DFT results

Crystal	Space group	System	Theory	Result
SrPb(SeO4)2	I-4	(100) surface	r²SCAN	surface energy 0.82 J m⁻²
Ti2FeRu5B2	P4/mbm	-	r²SCAN	net magnetic moment μ 0.00 μB/atom
Zr3TaWN3	P4/nmm	-	r²SCAN	formation enthalpy -1.44 eV per atom
LaYb2N3	P21/m	-	r²SCAN	atomic volume 15.3 Å³ per atom
MnCr6VTe12	P312	-	r²SCAN	maximum local magnetic moment 4.23 Bohr magnetons; magnetization 0.54 T; absolute spin polarisation at the Fermi level 68 %; min(E_non-FM) − EFM 15 meV per magnetic atom
In2Zr3TiS8	R-3m	double counting: fixed, bands: pbesol, kelvin: 600	PBEsol+DMFT at 600 K with a fixed double counting	percentage of magnetic-ion-derived states at the poorer edge of the DMFT gap Eg, reported as 0 if Eg is zero or set by a wide band 0.00 %
MnFe2(100) slab	I4/mmm	-	r²SCAN	WF 3.74 eV
Ba2(C2O4)(O2)	C2/m	-	r²SCAN	electronic part of the relative permittivity at the r²SCAN level 2.78
BiSnGeO5	P1	-	r2SCAN+rVV10	formation energy ΔEcp relative to the most competing phases 98 meV atom⁻¹; cohesion energy 4.68 eV per atom
LiSc2VN4	P21/c	without spin polarization	r²SCAN	formation enthalpy -1.54 eV per atom
Co2Au2Se5	P21/m	-	r2SCAN+rVV10	net magnetic moment μ 0.00 μB/atom
BaPb2MgCd4O8	I4/mmm	-	r²SCAN	theoretical density 8.19 g/cm3; formation energy ΔEcp relative to the most competing phases 210 meV atom⁻¹; cohesion energy 3.75 eV per atom; N(EF) 0.06 per eV per atom
ScAlZrSe5	Pnma	-	r2SCAN+rVV10	atomic volume 26.3 Å³ per atom
Ni7S16	R-3	-	r²SCAN	theoretical density 4.23 g/cm3; formation energy ΔEcp relative to the most competing phases 16 meV atom⁻¹; cohesion energy 3.85 eV per atom; N(EF) 0.20 per eV per atom
Y2WN4	Pc	-	r²SCAN	atomic volume 13.4 Å³ per atom
Y2BiSe	P63/mmc	-	r²SCAN	atomic volume 27.7 Å³ per atom